{"compound": "orthorhombic stannous sulfide(110)", "space_group": "Pnma", "system": "9.4-Å-thick slab", "method": "PBEsol", "calculated VBM–CBM gap [eV]": 0.68, "expt.": "bulk SnS (orthorhombic, Pnma): band gap = 1.1 eV (approximate)"}
{"compound": "rhombohedral PbS3Si", "space_group": "R3c", "method": "PBEsol", "stiffness matrix element C11 [GPa]": 51.81, "stiffness matrix element C12 [GPa]": 25.37, "stiffness matrix element C13 [GPa]": 16.89, "stiffness matrix element C33 [GPa]": 19.36}
{"compound": "orthorhombic ordered Zr0.5Ti0.5H", "space_group": "Pmmm", "method": "PBE+rVV10L", "density of states within about 0.4 eV of the Fermi energy [states/eV per atom]": 0.604}
{"compound": "cubic AlMn2Nb", "space_group": "Fm-3m", "system": "neutral manganese vacancy defect, 32-atom simulation cell", "method": "PBE", "density of states within about 0.4 eV of the Fermi energy [states/eV per atom]": 0.735, "spin polarization P close to the Fermi level [%]": -69.87, "cell spin magnetic moment [μB]": 16.95, "largest on-site spin moment [μB]": 1.919}
{"compound": "Nb2AsP", "space_group": "Imm2", "system": "(010) surface, 3.4 Å film", "method": "PBEsol", "ionization potential [eV]": 5.03}
{"compound": "cubic Cu2ErY", "space_group": "Fm-3m", "method": "PBEsol", "average volume per atom [Å³ per atom]": 19.9}
{"compound": "hexagonal LaCl3", "space_group": "P63/m", "system": "(10-10) surface, 13.2 Å film", "method": "PBEsol", "remark": "doubtful: it includes the strain energy of another functional's geometry", "surface energy per unit area [J/m^2]": 0.17}
{"compound": "trigonal CNTaZr(11-20)", "space_group": "P3m1", "system": "4.7-Å-thick slab", "method": "PBE", "surface energy per unit area [J/m^2]": 2.86}
{"compound": "orthorhombic TaW(010)", "space_group": "Cmme", "system": "4.6-Å-thick slab", "method": "PBEsol", "density of states within about 0.2 eV of the Fermi energy [states/eV per atom]": 1.273}
{"compound": "rhombohedral AlAuGa", "space_group": "R-3m", "system": "substitutional silver on the gold site, 1 out of 8", "method": "PBEsol", "remark": "doubtful", "energy of substitution [eV]": 1.08}
{"compound": "trigonal Al2GaN3", "space_group": "P3m1", "system": "substitutional silicon on the gallium site, 1 out of 4", "method": "PET-OMat-S (machine-learned potential)", "energy of substitution [eV]": -0.71}
{"compound": "HfS3Se3Sn2", "system": "free-standing 2D crystal", "method": "LAK", "remark": "doubtful: it includes the strain energy of another functional's geometry", "alloy formation energy referenced to the corresponding SnSSe and HfSSe sheets [meV atom⁻¹]": 9.300}
{"compound": "orthorhombic Co2MoTa3(110)", "space_group": "Fmm2", "system": "6.4-Å-thick slab", "method": "r²SCAN", "remark": "doubtful: it includes the strain energy of another functional's geometry", "surface energy per unit area [J/m^2]": 3.09}
{"compound": "skippenite (Bi2Se2Te)", "system": "free-standing 2D crystal, 3 layers thick", "method": "PBE+D3(BJ)", "nearest-neighbor distance averaged over all atoms [Å]": 2.946, "vertical height h between the lowest and highest atoms [Å]": 26.63, "average layer-to-layer distance [Å]": 9.675}
{"compound": "rhombohedral ordered GaP0.6As0.4", "space_group": "R3m", "method": "PBE", "lattice parameter a [Å]": 3.959, "cell length c [Å]": 48.52}
{"compound": "Sn3PtSe8", "space_group": "P-3m1", "system": "neutral Sn interstitial, 36-atom cell, from the pure elements", "method": "rVV10", "defect formation enthalpy ΔHf [eV]": 0.06}
{"compound": "Hf4SSe11Zr2", "system": "free-standing 2D crystal", "method": "PBEsol", "nearest-neighbor distance averaged over all atoms [Å]": 2.625, "vertical height h between the lowest and highest atoms [Å]": 3.176, "lattice parameter a [Å]": 7.438, "b-axis length [Å]": 9.800, "S–neighbour distance averaged over the 3 closest atoms [Å]": 2.522, "Se–neighbour distance averaged over the 3 closest atoms [Å]": 2.663}
{"compound": "tetragonal NbPdY", "space_group": "I4mm", "method": "PET-OMat-S (machine-learned potential)", "stiffness matrix element C44 [GPa]": 43.84, "Poisson's ratio (Voigt–Reuss–Hill average)": 0.327, "isotropic aggregate VP [km/s]": 4.351, "transverse acoustic velocity vT in polycrystalline form [km/s]": 2.206, "Debye temperature ΘD from the average sound velocity [K]": 267.3}
{"compound": "luzonite-type In0.75Ga0.25As", "space_group": "P-43m", "system": "neutral gallium on the arsenic site, 32-atom simulation cell, with respect to the elemental phases", "method": "PBEsol", "remark": "doubtful: it includes the strain energy of another functional's geometry", "defect formation enthalpy ΔHf [eV]": 1.87}
{"compound": "orthorhombic ordered TiTa0.5Nb0.5B4", "space_group": "Pmmm", "method": "PBE", "remark": "doubtful: it includes the strain energy of another functional's geometry", "formation energy [eV/atom]": -0.90}
{"compound": "orthorhombic Ge2NiPd(010)", "space_group": "Pmc21", "system": "12.0-Å-thick slab", "method": "SevenNet-l3i5 (machine-learned potential)", "surface energy per unit area [J/m^2]": 1.37}
{"compound": "HInO2", "space_group": "Pmn21", "system": "(100) surface, 10.0 Å film", "method": "PBE", "EA [eV]": 4.98}
{"compound": "trigonal CsI9Rb2Sn3", "space_group": "P-3m1", "method": "PBE", "ρ [g/cm³]": 4.057, "nearest-neighbor distance averaged over all atoms [Å]": 3.384, "lattice parameter a [Å]": 8.861, "cell length c [Å]": 10.85, "Cs–neighbour distance averaged over the 12 closest atoms [Å]": 4.441, "Rb–neighbour distance averaged over the 12 closest atoms [Å]": 4.424}
{"compound": "KO3Br", "space_group": "R3m", "system": "(11-20) surface, 18.1 Å film", "method": "PBEsol", "calculated lowest direct band-gap energy E_dir [eV]": 4.056}